Computed values

crystal; symmetry; case; method; distance between the Ge-Ge neighbours that the load stretches most (at 17.5% shear strain) [Å]; distance between the Ge-Ge neighbours that the load stretches most (at 21% shear strain) [Å]; distance between the Ge-Ge neighbours that the load stretches most (at 24.5% shear strain) [Å]; distance between the Ge-Ge neighbours that the load stretches most (at 26.8% shear strain) [Å]; distance between the Ge-Ge neighbours that the load stretches most (at 28% shear strain) [Å]; distance between the Ge-Ge neighbours that the load stretches most (at 29.8% shear strain) [Å]
Ge; Fd-3m; in shear on (001) along [110], other stresses relaxed; DFT-r2SCAN; 2.581; 2.609; 2.634; 2.649; 2.656; 2.669